LiCa2AgCl6 (lithium calcium silver chloride) (#146)
functional: HSE06
mean atomic volume: 25 Å³ per atom

Li2CaAg2P2 (lithium calcium silver phosphide) (#166), -1.6% biaxial strain in the (10-10) plane
functional: PET-MAD-S 1.6 (machine-learned potential)
energy relative to the unstrained structure: 3.225 meV/atom
mean in-plane normal stress in the tension-positive convention: -1.857 GPa

SnPt2O6 (tin platinum oxide) (#12), +1.5% shear strain between [001] and [010]
functional: rev-vdW-DF2
energy relative to the unstrained structure: 0.491 meV/atom
σ_shear: 0.858 GPa

Ir-Ni-Cu-Al compound Ir2NiCu2Al5 (#8)
functional: MACE-MPA-0 (machine-learned potential)
remark: without LO-TO splitting
highest phonon wavenumber at q = 0 (without LO–TO splitting): 361 cm-1

Pb5Sn2Te7 (lead tin telluride) (#71), Immm order with 48% unlike pairs
functional: OFR2
theoretical minimum vertical band gap: 0.609 eV

Al7Sb5As2 (#160), -1% biaxial strain in the (0001) plane
functional: PET-OMAD-S (machine-learned potential)
energy relative to the unstrained structure: 1.954 meV/atom
mean in-plane normal stress in the tension-positive convention: -1.152 GPa

cubic monocalcium silicate perovskite (#221), -2.25% biaxial strain in the (001) plane
functional: HSE06+BSE
refractive index at λ = 589 nm from the Bethe–Salpeter equation: 1.940
experiment: unstrained CaSiO3 (wollastonite, P-1): refractive index = 1.626 (single crystal, at 589 nm, mean of principal indices)

Ti-Ru-Al compound TiRuAl2 (#216)
functional: ωB97X
theoretical VBM–CBM gap: 4.6 eV